Calculations on La6Ga11NbO28 in C2 with DFT-r2SCAN yield a Vzz(Nb) of -5.20 ×10²¹ V/m², an asymmetry parameter of the electric field gradient at Nb of 0.17, a magnitude of e²qQ/h at the Nb site of 40.2 MHz and a highest Nb NQR frequency of 6.69 MHz.
With r²SCAN+rVV10, we obtain for C8H10N4O5 in No. 2 an effective mass of holes at 5° to the a-axis of 10 m_e and a hole mass 12° off the (010) normal of 28 m_e.
With DFT-r2SCAN, we obtain for Sn2Ru2Sc in No. 59 a density of states at the Fermi energy including spin-orbit interaction of 0.57 per eV per atom.
Calculations on AgCu4Sr in No. 65 with DFT-r2SCAN yield a volume-normalized absorption cross section of a small nanosphere in water (400–700 nm) of 30 μm²/μm³ and a volume-normalized absorption cross section of a small nanosphere in water (700–1350 nm) of 3.9 μm²/μm³.
With DFT-r2SCAN, we obtain for Au4GaGe in P2/m an Im ε_inter at ħω = 3 eV of 10 and an Im ε_inter at ħω = 5 eV of 5.5.
Calculations on In3PdNa4O8 in No. 12 with DFT-r2SCAN yield a magnetic moment of 0.00 μB/atom.
Calculations on ZnMg2Sc in No. 63 with DFT-r2SCAN yield a reflectivity (450 nm) of 51 %, a reflectivity (550 nm) of 59 %, a reflectivity (633 nm) of 60 % and a reflectivity (650 nm) of 62 %.
Calculations on PaLi2Cs2Se4 in No. 12 with r²SCAN+rVV10 yield a dE_g/dP of -27.1 meV/GPa, a calculated volumetric deformation potential of the energy gap of 0.85 eV, a calculated slope of the minimum direct gap vs. ln(V/V0) of 0.84 eV, a d(log moment)/d(log volume) of 0.14 and a K of 31.2 GPa.
With r²SCAN+SOC, we obtain for C9H10N4O2 in No. 2 a VB spin splitting of 0.00 meV, a coefficient α of the SOC-induced valence-band spin splitting of 0.00 eV Å, a SOC-induced conduction-band spin splitting of 0.00 meV and a spin-splitting strength α in the conduction band of 0.00 eV Å.
With DFT-r2SCAN, we obtain for ordered CuGa0.5Al0.5S2 in No. 121 a Vzz(Cu) of -1.83 ×10²¹ V/m², an asymmetry parameter of the electric field gradient at Cu of 0.00, a magnitude of e²qQ/h at the Cu site of 9.75 MHz, a highest Cu NQR frequency of 4.87 MHz, a Vzz(Ga) of 1.53 ×10²¹ V/m² and an asymmetry parameter of the electric field gradient at Ga of 0.00.
With r²SCAN+U, we obtain for MnRaF4 in No. 36 an atomic volume of 16.6 Å^3/atom.
With r²SCAN+rVV10, we obtain for RhPt2Te6 in No. 162 an unscreened Drude plasma frequency ħω_p of 4.02 eV, a minimum unscreened plasma energy over polarizations of 3.20 eV, a lowest bulk plasmon energy of 19.09 eV, a plasmonic quality factor −ε1/ε2 at 633 nm of 0.04, a solar absorptance αs (opaque) of 41 % and a VLT (10 nm film) of 17 %.